Computed values

the reaction CH3OH* → CH3O* + H* on Ru(0001) precovered with 1.3 cod per nm², 1.59 nm² cell, cod: 1,5-cyclooctadiene | optB88-vdW//rev-vdW-DF2 (remark: the same calculation in rev-vdW-DF2 missed its lab check on clean surfaces' barriers; any barrier to entering the layer is left out) | energy of the transition state relative to the gas-phase reactant: 0.00 eV
reaction IrCp(CO)2* → Ir(cyclo[CCHCHCHCH])(CO)2* + H* on Ir(111) precovered with 5.6 NH per nm², lateral cell area: 1.61 nm² | RPBE//rev-vdW-DF2 (remark: the layer has a lower arrangement that the search missed; counts from the reactant's rearranged layer; the top may be too high, as its layer is in a higher form than the reactant's; the search may have missed a lower arrangement of the layer) | energy of the transition state relative to the gas-phase reactant: 1.24 eV
reaction Rh(C2H4)2(Cp)* → Rh(C2H4)2* + (Cp)* on Rh(111) precovered with 5.1 O per nm², lateral cell area: 1.57 nm² | r2SCAN+rVV10//rev-vdW-DF2 (remark: the same calculation in rev-vdW-DF2 missed its lab check on clean surfaces' barriers; the energy of spin polarization is rev-vdW-DF2's; any barrier to entering the layer is left out; only an estimate, as no saddle converged; the slab's lower magnetic state isn't used) | energy of the transition state relative to the gas-phase reactant: -0.70 eV
the reaction MoCl4* → MoCl3* + Cl* on Mo(321) precovered with 5.4 Al per nm², 1.11 nm² cell | r2SCAN+rVV10//rev-vdW-DF2 (remark: the same calculation in rev-vdW-DF2 missed its lab check on clean surfaces' barriers) | energy of the transition state relative to the gas-phase reactant: -4.42 eV | energy of the transition state less that on the clean surface, both relative to the gas: 1.73 eV